DFT results

DFT (r2SCAN) gives an O atom (bonded to 1 In, 2 Ga and 1 Zn; 2.78 Å from the defect) at an O vacancy holding two H (charge +2; as one H on metal and a hydroxyl; the missing O was bonded to 2 Ga and 1 Zn; nearest metals Ga at 1.8 Å, Ga at 1.9 Å, Zn at 2.5 Å, Zn at 3.9 Å and Ga at 3.9 Å) in amorphous InGaZnO4 (remark: such values missed their lab check; a learned potential made the glass) a quadrupole coupling C_Q of ¹⁷O of 3.61 MHz and a field-gradient asymmetry η of 0.84.